Simulation summary

When LiBiMgCl₆ (R3) (gap: HSE06, wavelength: 589, thickness: 500) is calculated with r2SCAN+rVV10 with independent particles and HSE06's gap, where absorption reaches 1 per μm (remark: by direct transitions alone, 0.03 eV above the indirect gap), the photon energy at α = 1 × 10⁴ cm⁻¹ is 4.68 eV.
When CdSO₄ (Cmcm) (gap: HSE06, wavelength: 589, thickness: 500) is calculated with r2SCAN with independent particles and HSE06's gap, where absorption reaches 1 per μm (remark: by direct transitions alone, 1.32 eV above the indirect gap), the photon energy at α = 1 × 10⁴ cm⁻¹ is 6.59 eV.
We ran r2SCAN with independent particles and HSE06's gap, where absorption reaches 1 per μm on rhombohedral LaAlO₃ (R-3c) (gap: HSE06, wavelength: 589, thickness: 500) (remark: by direct transitions alone, 0.50 eV above the indirect gap) and found that its photon energy at α = 1 × 10⁴ cm⁻¹ is 5.81 eV.
When TaS2Cl2 (C2/m) (gap: HSE06, wavelength: 589, thickness: 500) is calculated with r2SCAN+rVV10 with independent particles and HSE06's gap, where absorption reaches 1 per μm (remark: 0.40 eV above the gap), the photon energy at α = 1 × 10⁴ cm⁻¹ is 2.65 eV.